transition-state theory on HSE06-D3(BJ)//r2SCAN+rVV10 predicts that the reaction N-H* + SiHCl3 → N-SiCl3* + H2 (first ligand exchange) on β-phase Si3N4(0001) at coverages of 6.0 NH2 nm⁻² and 6.0 NH nm⁻² (calculated in a cell of 1.50 square nanometers) (remark: r2SCAN+rVV10 missed its lab check on barriers) has a log10 of the gas-surface reaction rate per available site (s⁻¹) at a reactant partial pressure of 1 Torr and 100 °C of -6.4, a log10 of the gas-surface reaction rate per available site (s⁻¹) at a reactant partial pressure of 1 Torr and 200 °C of -5.0, a log10 of the gas-surface reaction rate per available site (s⁻¹) at a reactant partial pressure of 1 Torr and 300 °C of -4.1, a log10 of the gas-surface reaction rate per available site (s⁻¹) at a reactant partial pressure of 1 Torr and 400 °C of -3.4, a base-10 logarithm of the forward reaction rate constant (s⁻¹) from the adsorbed complex at 100 °C of -3.8 and a base-10 logarithm of the forward reaction rate constant (s⁻¹) from the adsorbed complex at 200 °C of -0.5.
transition-state theory on ωB97M-V//r2SCAN+rVV10 with a CCSD(T) cluster correction gives the reaction O-SiMe3* + SiH2Cl2 → O-SiH2Cl* + SiMe3Cl (inhibitor's displacement; following O-H* + SiMe3(NMe2) → O-SiMe3* + HNMe2; the grafted Si is bonded to one O of the surface) on low-cristobalite SiO2(101) with 4.9 single silanol groups per square nanometre (cell cross-section 1.63 nm² parallel to the surface) (remark: not checked against measurements) a log10 of the rate in s⁻¹ per unoccupied site for gas-phase reactant at 1 Torr crossing the barrier at 100 °C of -28.4, a log10 of the rate in s⁻¹ per unoccupied site for gas-phase reactant at 1 Torr crossing the barrier at 200 °C of -22.5, a log10 of the rate in s⁻¹ per unoccupied site for gas-phase reactant at 1 Torr crossing the barrier at 300 °C of -18.7, a log10 of the rate in s⁻¹ per unoccupied site for gas-phase reactant at 1 Torr crossing the barrier at 400 °C of -16.0, a log10 of the surface reaction rate constant in s⁻¹, starting from the adsorbed state, at 100 °C of -22.6 and a log10 of the surface reaction rate constant in s⁻¹, starting from the adsorbed state, at 200 °C of -15.6.
transition-state theory on RPBE//r2SCAN+rVV10 predicts that the etch step CF3I(g) → CF3 (on 1 Hf and 1 O) + I (on 1 Hf) (CF3I breaking its C-I bond) on bare a-HfO2 (simulation cell with a 1.19 nm² cross-section parallel to the surface) (remark: not checked against measurements; one patch of a glass that a learned potential made) has a base-10 logarithm of the forward rate per unoccupied site in s⁻¹, from the gas at 1 Torr, 250 °C of -17.6 and a base-10 logarithm of the forward rate per unoccupied site in s⁻¹, from the gas at 1 Torr, 600 °C of -9.9.
transition-state theory on RPBE//r2SCAN+rVV10 predicts that the reaction GeH4(g) + H* → GeH3* + H2(g) (exchange with a surface group; the molecule's Ge atom gives one of its own H atoms to the leaving group, and takes the surface's) at a surface Si atom on H-covered Si(001)-(2×1) whose reaction site has one C atom directly underneath (cell cross-section 2.36 nm² parallel to the surface) (remark: not checked against measurements) has a log10 of the rate in s⁻¹ per unoccupied site for gas-phase reactant at 1 Torr crossing the barrier at 400 °C of -11.4, a log10 of the rate in s⁻¹ per unoccupied site for gas-phase reactant at 1 Torr crossing the barrier at 600 °C of -7.6, a log10 of the rate in s⁻¹ per unoccupied site for gas-phase reactant at 1 Torr crossing the barrier at 800 °C of -5.1 and a log10 of the rate in s⁻¹ per unoccupied site for gas-phase reactant at 1 Torr crossing the barrier at 1000 °C of -3.4.
transition-state theory on r2SCAN+rVV10 gives the etch step (*Si)3SiF + MeOH(g) → (*Si)3Si(OCH3) + HF(g) (MeOH replacing F) on Si(111) with a single fluorine atom chemisorbed on each first-layer silicon atom (computational cell spanning 1.15 nm² in the surface plane) (remark: this method missed its lab check on barriers) a log10 of the forward rate per vacant site (s⁻¹) from the gas at a reactant partial pressure of 1 Torr and 25 °C of -7.2, a log10 of the forward rate per vacant site (s⁻¹) from the gas at a reactant partial pressure of 1 Torr and 250 °C of -3.7, a log10 of the forward rate per vacant site (s⁻¹) from the gas at a reactant partial pressure of 1 Torr and 600 °C of -1.7, a log10 k (k in s⁻¹, reaction from the adsorbed state, 25 °C) of -1.2, a log10 k (k in s⁻¹, reaction from the adsorbed state, 250 °C) of 4.6 and a log10 k (k in s⁻¹, reaction from the adsorbed state, 600 °C) of 7.7.
transition-state theory on HSE06-D3(BJ)//r2SCAN+rVV10 predicts that the reaction SiH4(g) + Cl* → H* + SiH3Cl(g) (exchange with a surface group; the two bonds swap partners) at a surface Si atom on Cl-covered Si(001)-(2×1) whose reaction site has one P atom directly underneath (cell cross-section 2.36 nm² parallel to the surface) (remark: not checked against measurements; its electronic state is in doubt) has a log10 of the rate in s⁻¹ per unoccupied site for gas-phase reactant at 1 Torr crossing the barrier at 400 °C of -7.9, a log10 of the rate in s⁻¹ per unoccupied site for gas-phase reactant at 1 Torr crossing the barrier at 600 °C of -5.3, a log10 of the rate in s⁻¹ per unoccupied site for gas-phase reactant at 1 Torr crossing the barrier at 800 °C of -3.7 and a log10 of the rate in s⁻¹ per unoccupied site for gas-phase reactant at 1 Torr crossing the barrier at 1000 °C of -2.5.
transition-state theory on r2SCAN+rVV10 predicts that the reaction SiH4(g) + H* → SiH3* + H2(g) (exchange with a surface group; the molecule's H atom bonds to the surface group's H atom, and the rest of the molecule stays on the surface) at a surface Al atom on H-passivated AlN(0001) (three-quarters of the surface atoms H-terminated, A = 1.00 nm² per cell) (remark: not checked against measurements) has a log10 of the rate in s⁻¹ per unoccupied site for gas-phase reactant at 1 Torr crossing the barrier at 1100 °C of 2.3, a log10 of the rate in s⁻¹ per unoccupied site for gas-phase reactant at 1 Torr crossing the barrier at 1350 °C of 2.5, a log10 of the rate in s⁻¹ per unoccupied site for gas-phase reactant at 1 Torr crossing the barrier at 1600 °C of 2.7, a log10 of the surface reaction rate constant in s⁻¹, starting from the adsorbed state, at 1100 °C of 8.0, a log10 of the surface reaction rate constant in s⁻¹, starting from the adsorbed state, at 1350 °C of 8.6 and a log10 of the surface reaction rate constant in s⁻¹, starting from the adsorbed state, at 1600 °C of 9.1.
transition-state theory on r2SCAN+rVV10 gives the reaction H2O(g) → OH* + H* (dissociative adsorption) at the two atoms of one dimer (bare Ge and bare Ge) on bare silicon (001) wafer surface, 2×1 reconstructed (cell cross-section 2.36 nm² parallel to the surface) (remark: this method missed its lab check on barriers) a log10 of the rate in s⁻¹ per unoccupied site for gas-phase reactant at 1 Torr crossing the barrier at 400 °C of 1.7, a log10 of the rate in s⁻¹ per unoccupied site for gas-phase reactant at 1 Torr crossing the barrier at 600 °C of 1.8, a log10 of the rate in s⁻¹ per unoccupied site for gas-phase reactant at 1 Torr crossing the barrier at 800 °C of 2.0 and a log10 of the rate in s⁻¹ per unoccupied site for gas-phase reactant at 1 Torr crossing the barrier at 1000 °C of 2.1.
transition-state theory on r2SCAN+rVV10 predicts that the reaction Si2H6(g) → Si2H5* + H* (dissociative adsorption) at the two atoms of one dimer (bare Si and bare Si) on clean Si0.25Ge0.75(001) 2x1 (cell cross-section 2.51 nm² parallel to the surface) (remark: this method missed its lab check on barriers; one random arrangement of the alloy) has a log10 of the rate in s⁻¹ per unoccupied site for gas-phase reactant at 1 Torr crossing the barrier at 300 °C of 4.3, a log10 of the rate in s⁻¹ per unoccupied site for gas-phase reactant at 1 Torr crossing the barrier at 400 °C of 3.9, a log10 of the rate in s⁻¹ per unoccupied site for gas-phase reactant at 1 Torr crossing the barrier at 500 °C of 3.6, a log10 of the surface reaction rate constant in s⁻¹, starting from the adsorbed state, at 300 °C of 11.3, a log10 of the surface reaction rate constant in s⁻¹, starting from the adsorbed state, at 400 °C of 11.4 and a log10 of the surface reaction rate constant in s⁻¹, starting from the adsorbed state, at 500 °C of 11.5.
transition-state theory on rev-vdW-DF2//r2SCAN+rVV10 predicts that the etch step (*Ge)SiH2F + H2O(g) → *GeH + SiH2F(OH)(g) (H2O breaking the last Si-Ge back bond) on Ge(111), with one H on each top Ge atom (1.25 nm² cell) (remark: r2SCAN+rVV10 missed its lab check on barriers) has a log10 of the forward rate per vacant site (s⁻¹) from the gas at a reactant partial pressure of 1 Torr and 25 °C of -10.7, a log10 of the forward rate per vacant site (s⁻¹) from the gas at a reactant partial pressure of 1 Torr and 250 °C of -5.5, a log10 of the forward rate per vacant site (s⁻¹) from the gas at a reactant partial pressure of 1 Torr and 600 °C of -2.7, a log10 k (k in s⁻¹, reaction from the adsorbed state, 25 °C) of -3.5 and a log10 k (k in s⁻¹, reaction from the adsorbed state, 250 °C) of 3.1.
transition-state theory on HSE06-D3(BJ)//r2SCAN+rVV10 with a ωB97M-V cluster correction gives the reaction H(g) + Cl* → HCl(g) (abstraction by a radical) at a surface Si atom on Cl-covered Si0.75Ge0.25(001)-2×1, coherently strained to Si (−1.0% in-plane strain) (cell cross-section 2.36 nm² parallel to the surface) (remark: r2SCAN+rVV10 missed its lab check on barriers; one random arrangement of the alloy) a log10 of the rate in s⁻¹ per unoccupied site for gas-phase reactant at 1 Torr crossing the barrier at 400 °C of 1.9, a log10 of the rate in s⁻¹ per unoccupied site for gas-phase reactant at 1 Torr crossing the barrier at 600 °C of 2.9, a log10 of the rate in s⁻¹ per unoccupied site for gas-phase reactant at 1 Torr crossing the barrier at 800 °C of 3.5 and a log10 of the rate in s⁻¹ per unoccupied site for gas-phase reactant at 1 Torr crossing the barrier at 1000 °C of 3.9.
transition-state theory on r2SCAN+rVV10 predicts that the etch step *TiF + HF(g) → *TiF-F + H (on 1 O) (HF splitting its H-F bond; once the site has reacted with 1 HF) on unmodified anatase TiO2(101) (simulation cell with a 1.16 nm² cross-section parallel to the surface) (remark: not checked against measurements) has a base-10 logarithm of the forward rate per unoccupied site in s⁻¹, from the gas at 1 Torr, 250 °C of 0.3, a base-10 logarithm of the forward rate per unoccupied site in s⁻¹, from the gas at 1 Torr, 600 °C of 1.2, a log10 of the surface reaction rate constant in s⁻¹ at 25 °C, from the adsorbed state of -4.1, a log10 of the surface reaction rate constant in s⁻¹ at 250 °C, from the adsorbed state of 3.3 and a log10 of the surface reaction rate constant in s⁻¹ at 600 °C, from the adsorbed state of 7.2.